r²SCAN gives LiAlSnS4 (space group I-4) a lowest ω_opt(Γ) (< 0 if imaginary) of 107.3 cm^-1.
PET-OMat-S (machine-learned potential) gives Li1 Nb1 Pt1 Zn1 (space group F-43m, no. 216) (remark: without LO-TO splitting) a top zone-centre optical mode of 399 cm^-1.
HSE06 predicts that Hf1 Zn3 (space group P4/mmm, no. 123) has a near-Fermi-level density of states (DOS, window half-width ≈ 0.2 eV) of 0.362 states/eV per atom, a G_H of 47.20 GPa, a polycrystalline Young's modulus (Hill) of 120.7 GPa, an elastic stiffness constant C11 of 129.7 GPa, an elastic stiffness constant C12 of 76.41 GPa and an elastic stiffness constant C13 of 73.16 GPa.
PBEsol gives Hf3 N4 Zr1 (space group I4/mmm, no. 139) an elastic stiffness constant C33 of 617.4 GPa, an elastic stiffness constant C44 of 122.2 GPa, a Hill-averaged Poisson ratio of 0.257, an aggregate compressional wave velocity V_P of 6.367 km s⁻¹, a polycrystalline transverse sound velocity of 3.643 km s⁻¹ and an elastic Debye temperature θ_D of 533.8 K.